DFT results

| Compound | Symmetry | Case | Functional | Remark | Result |
|---|---|---|---|---|---|
| cubic CoUBa2O6 | Fm-3m, no. 225 | - | optB86b-vdW+U+SOC | doubtful | electronic DOS in a window of about ±0.4 eV centered on the Fermi energy 0.409 states/eV per atom |
| monoclinic Al2Ga2Ag3CuTe8 | C2, no. 5 | - | r2SCAN | - | formation energy per atom -0.4 eV per atom |
| orthorhombic NbK3Se2Te2 | Fmm2, no. 42 | (110) facet, 20.2 Å slab | optPBE-vdW | - | conduction band minimum below the vacuum level 3.9 eV |
| trigonal GaZn2Ca3 | P-3m1, no. 164 | (10-10) facet, 13.3 Å slab | r2SCAN | - | workfunction 3.1 eV |
| In4GaNAs4 | I-4 | - | PET-OMat-S (machine-learned potential) | - | bulk modulus 59 GPa |
| trigonal Al5Cu5Ag2 | P3m1, no. 156 | - | HSE12s | - | electronic DOS in a window of about ±0.4 eV centered on the Fermi energy 0.256 states/eV per atom |
| rhombohedral AuLaO | R-3m, no. 166 | (11-20) facet, 10.1 Å slab | PBEsol | - | ionization potential (IP) 3.6 eV |
| PdFe2Ti3 | - | (110)-oriented slab, ≈8-Å-thick layer, indices in the ordered crystal's lattice basis | AM05 | - | workfunction 3.8 eV |
| tetragonal AlMn2Mo | P4/mmm, no. 123 | - | r2SCAN | doubtful | longitudinal acoustic velocity (polycrystalline average) 5.472 km/s; v_t (polycrystal) 2.989 km/s; Θ_D (elastic) 406.1 K |
| Zn3RhCa2 | - | (10-10)-oriented slab, approximately 9 Å thick, indexed in the ordered unit cell, with Ba on the outermost Ca sites | HSE06 | - | workfunction 2.0 eV |
| Ge9Si5 | Imm2 | Al substituting for Ge (site 1 of 9), 1 in 18 | r2SCAN | doubtful: it includes the strain energy of another functional's geometry | substitution energy 0.6 eV |
| trigonal Zn4Ti7HfN4 | P-3m1, no. 164 | dopant pair: middle | r2SCAN | - | closest separation of the Hf atom pair 4.367 Å |